Computed values

According to GGA-PBEsol, the point defect As_S (site 2 of 3) in trigonal HfSnS3Te in P3m1 (1 out of 12) has a DOS within ~0.4 eV of E_F of 0.273 states/eV per atom.
According to r2SCAN+SOC, the point defect Hg_Zn in rhombohedral Y4CuZn2Ga in R-3m (1 out of 8) has a ΔE_sub of -0.52 eV.